Task: estimate the DFT-PBEsol result for NiAs-type MgS.
Answer: E − EZB -50.80 meV/atom